{"compound": "MoPdTiZr", "space_group": "No. 216", "method": "r2SCAN", "remark": "metallic, and in good metals electrons carry most of the heat", "Wiedemann–Franz estimate of κe at T = 300 K [W/(m·K)]": 59, "Pugh's ductility index (B/G)": 2.46, "longitudinal wave velocity [km s⁻¹]": 5.57, "speed of sound (transverse waves) [km s⁻¹]": 2.86, "Debye velocity [km s⁻¹]": 3.20, "Debye temperature (ΘD) [K]": 372, "minimal lattice thermal conductivity (k_min) [W/(m·K)]": 0.96}
{"compound": "Heusler GaHfNi₂", "method": "r2SCAN", "remark": "metallic, and in good metals electrons carry most of the heat", "Wiedemann–Franz estimate of κe at T = 300 K [W/(m·K)]": 12, "Pugh's ductility index (B/G)": 4.55, "longitudinal wave velocity [km s⁻¹]": 4.53, "speed of sound (transverse waves) [km s⁻¹]": 1.87, "Debye velocity [km s⁻¹]": 2.11, "Debye temperature (ΘD) [K]": 263, "minimal lattice thermal conductivity (k_min) [W/(m·K)]": 0.80}
{"compound": "TiNbSnC", "space_group": "P63mc", "method": "r2SCAN", "remark": "metallic, and in good metals electrons carry most of the heat", "Wiedemann–Franz estimate of κe at T = 300 K [W/(m·K)]": 27, "Pugh's ductility index (B/G)": 1.95, "longitudinal wave velocity [km s⁻¹]": 6.05, "speed of sound (transverse waves) [km s⁻¹]": 3.34, "Debye velocity [km s⁻¹]": 3.72, "Debye temperature (ΘD) [K]": 446, "minimal lattice thermal conductivity (k_min) [W/(m·K)]": 1.2}
{"compound": "MgPd₆W", "space_group": "No. 123", "method": "r2SCAN", "remark": "metallic, and in good metals electrons carry most of the heat", "Wiedemann–Franz estimate of κe at T = 300 K [W/(m·K)]": 19, "Pugh's ductility index (B/G)": 2.07, "longitudinal wave velocity [km s⁻¹]": 5.15, "speed of sound (transverse waves) [km s⁻¹]": 2.79, "Debye velocity [km s⁻¹]": 3.12, "Debye temperature (ΘD) [K]": 377, "minimal lattice thermal conductivity (k_min) [W/(m·K)]": 0.99}
{"compound": "CuHfSi₂", "space_group": "No. 129", "method": "r2SCAN", "remark": "metallic, and in good metals electrons carry most of the heat", "Wiedemann–Franz estimate of κe at T = 300 K [W/(m·K)]": 36, "Pugh's ductility index (B/G)": 1.52, "longitudinal wave velocity [km s⁻¹]": 5.71, "speed of sound (transverse waves) [km s⁻¹]": 3.38, "Debye velocity [km s⁻¹]": 3.75, "Debye temperature (ΘD) [K]": 451, "minimal lattice thermal conductivity (k_min) [W/(m·K)]": 1.1}
{"compound": "NbW", "space_group": "No. 65", "method": "r2SCAN", "remark": "metallic, and in good metals electrons carry most of the heat", "Wiedemann–Franz estimate of κe at T = 300 K [W/(m·K)]": 140, "Pugh's ductility index (B/G)": 3.18, "longitudinal wave velocity [km s⁻¹]": 5.02, "speed of sound (transverse waves) [km s⁻¹]": 2.36, "Debye velocity [km s⁻¹]": 2.66, "Debye temperature (ΘD) [K]": 309, "minimal lattice thermal conductivity (k_min) [W/(m·K)]": 0.83}
{"compound": "Fe5Ni4", "space_group": "I4/mmm", "method": "r2SCAN", "remark": "metallic, and in good metals electrons carry most of the heat", "PBEsol Wiedemann-Franz electronic thermal conductivity κel at 300 K [W/(m·K)]": 240, "Pugh's ductility index (B/G)": 3.16, "longitudinal wave velocity [km s⁻¹]": 5.69, "speed of sound (transverse waves) [km s⁻¹]": 2.69, "Debye velocity [km s⁻¹]": 3.02, "Debye temperature (ΘD) [K]": 401, "minimal lattice thermal conductivity (k_min) [W/(m·K)]": 1.2}
{"compound": "GaHf₂", "space_group": "No. 140", "method": "r2SCAN", "remark": "metallic, and in good metals electrons carry most of the heat", "Wiedemann–Franz estimate of κe at T = 300 K [W/(m·K)]": 20, "Pugh's ductility index (B/G)": 1.76, "longitudinal wave velocity [km s⁻¹]": 4.27, "speed of sound (transverse waves) [km s⁻¹]": 2.43, "Debye velocity [km s⁻¹]": 2.70, "Debye temperature (ΘD) [K]": 298, "minimal lattice thermal conductivity (k_min) [W/(m·K)]": 0.70}
{"compound": "Cu3Si", "space_group": "Imm2", "method": "r2SCAN", "remark": "metallic, and in good metals electrons carry most of the heat", "Wiedemann–Franz estimate of κe at T = 300 K [W/(m·K)]": 110, "Pugh's ductility index (B/G)": 2.59, "longitudinal wave velocity [km s⁻¹]": 5.62, "speed of sound (transverse waves) [km s⁻¹]": 2.84, "Debye velocity [km s⁻¹]": 3.18, "Debye temperature (ΘD) [K]": 418, "minimal lattice thermal conductivity (k_min) [W/(m·K)]": 1.2}
{"compound": "Heusler LuCu2In", "space_group": "Fm-3m", "method": "r2SCAN", "remark": "metallic, and in good metals electrons carry most of the heat", "Wiedemann–Franz estimate of κe at T = 300 K [W/(m·K)]": 52, "Pugh's ductility index (B/G)": 2.16, "longitudinal wave velocity [km s⁻¹]": 4.05, "speed of sound (transverse waves) [km s⁻¹]": 2.17, "Debye velocity [km s⁻¹]": 2.42, "Debye temperature (ΘD) [K]": 280, "minimal lattice thermal conductivity (k_min) [W/(m·K)]": 0.70}
{"compound": "MgSc₅Zn₆", "space_group": "No. 71", "method": "r2SCAN", "remark": "metallic, and in good metals electrons carry most of the heat", "Wiedemann–Franz estimate of κe at T = 300 K [W/(m·K)]": 22, "Pugh's ductility index (B/G)": 1.65, "longitudinal wave velocity [km s⁻¹]": 5.38, "speed of sound (transverse waves) [km s⁻¹]": 3.11, "Debye velocity [km s⁻¹]": 3.45, "Debye temperature (ΘD) [K]": 391, "minimal lattice thermal conductivity (k_min) [W/(m·K)]": 0.93}
{"compound": "Sc2PdZn", "space_group": "Fm-3m", "method": "r2SCAN", "remark": "metallic, and in good metals electrons carry most of the heat", "Wiedemann–Franz estimate of κe at T = 300 K [W/(m·K)]": 32, "Pugh's ductility index (B/G)": 2.39, "longitudinal wave velocity [km s⁻¹]": 5.13, "speed of sound (transverse waves) [km s⁻¹]": 2.66, "Debye velocity [km s⁻¹]": 2.97, "Debye temperature (ΘD) [K]": 337, "minimal lattice thermal conductivity (k_min) [W/(m·K)]": 0.84}
{"compound": "CoGeMnRh", "space_group": "No. 216", "method": "r2SCAN", "remark": "metallic, and in good metals electrons carry most of the heat", "PBEsol Wiedemann-Franz electronic thermal conductivity κel at 300 K [W/(m·K)]": 46, "Pugh's ductility index (B/G)": 2.45, "longitudinal wave velocity [km s⁻¹]": 5.71, "speed of sound (transverse waves) [km s⁻¹]": 2.93, "Debye velocity [km s⁻¹]": 3.29, "Debye temperature (ΘD) [K]": 418, "minimal lattice thermal conductivity (k_min) [W/(m·K)]": 1.2}
{"compound": "MgCu2-type Al₂Ca", "method": "r2SCAN", "remark": "metallic, and in good metals electrons carry most of the heat", "Wiedemann–Franz estimate of κe at T = 300 K [W/(m·K)]": 73, "Pugh's ductility index (B/G)": 1.34, "longitudinal wave velocity [km s⁻¹]": 7.03, "speed of sound (transverse waves) [km s⁻¹]": 4.30, "Debye velocity [km s⁻¹]": 4.75, "Debye temperature (ΘD) [K]": 511, "minimal lattice thermal conductivity (k_min) [W/(m·K)]": 1.1}
{"compound": "Au₄V", "space_group": "No. 87", "method": "r2SCAN", "remark": "metallic, and in good metals electrons carry most of the heat", "PBEsol Wiedemann-Franz electronic thermal conductivity κel at 300 K [W/(m·K)]": 15, "Pugh's ductility index (B/G)": 3.71, "longitudinal wave velocity [km s⁻¹]": 3.48, "speed of sound (transverse waves) [km s⁻¹]": 1.55, "Debye velocity [km s⁻¹]": 1.75, "Debye temperature (ΘD) [K]": 202, "minimal lattice thermal conductivity (k_min) [W/(m·K)]": 0.55}
{"compound": "Zr3NbGa2C2", "space_group": "P3m1", "method": "r2SCAN", "remark": "metallic, and in good metals electrons carry most of the heat", "Wiedemann–Franz estimate of κe at T = 300 K [W/(m·K)]": 15, "Pugh's ductility index (B/G)": 1.51, "longitudinal wave velocity [km s⁻¹]": 6.38, "speed of sound (transverse waves) [km s⁻¹]": 3.79, "Debye velocity [km s⁻¹]": 4.19, "Debye temperature (ΘD) [K]": 492, "minimal lattice thermal conductivity (k_min) [W/(m·K)]": 1.2}